Computed values

Ta2Ir2GaSb (I-42d); r²SCAN+rVV10; ρ 13.85 g/cm3; ΔE vs. competing phases -50 meV/atom; cohesive energy Ec 6.91 eV per atom
BiHf7Si7BO32 (Pmm2); r²SCAN+rVV10; ρ 7.10 g/cm3; ΔE vs. competing phases 34 meV/atom; cohesive energy Ec 7.01 eV per atom
BaLaAlO4 (P2_12_12_1, #19); r²SCAN; ρ 5.83 g/cm3; ΔE vs. competing phases -12 meV/atom; cohesive energy Ec 6.40 eV per atom
normal spinel MgAl2O4; r²SCAN; ρ 3.59 g/cm3; ΔE vs. competing phases -41 meV/atom; cohesive energy Ec 6.15 eV per atom; vs experiment: density 3.6 g/cm³ (spinel, 296 K), cohesive energy 6.101 eV per atom
CsNaLiAlO3 (Cc, #9); r²SCAN; ρ 3.74 g/cm3; ΔE vs. competing phases 52 meV/atom; cohesive energy Ec 4.48 eV per atom
SrHf7N8 (Fm-3m); r²SCAN; ρ 12.38 g/cm3; ΔE vs. competing phases 103 meV/atom; cohesive energy Ec 7.03 eV per atom; DOS(EF) 0.27 per eV per atom
YGeTe3 (R-3, #148); r²SCAN; ρ 5.12 g/cm3; ΔE vs. competing phases -15 meV/atom; cohesive energy Ec 3.85 eV per atom
PdAu3Re4N8 (P63/mmc); PBEsol; ρ 14.17 g/cm3; ΔE vs. competing phases -35 meV/atom; DOS(EF) 0.19 per eV per atom